Calculated properties

SevenNet-l3i5 (machine-learned potential) gives AsLaSb in No. 187 a volume of 27.9 Å3/atom.

HSE06 gives CaCoRuSi2 in No. 119 a volume of 15.8 Å3/atom.